Computed values

TaW2MoS8 (space group P1) by DFT (PBE) (remark: doubtful: it includes the strain energy of another functional's geometry) → mixing energy relative to W3MoS8 and Ta3MoS8 in the Cm structure 2.956 meV atom⁻¹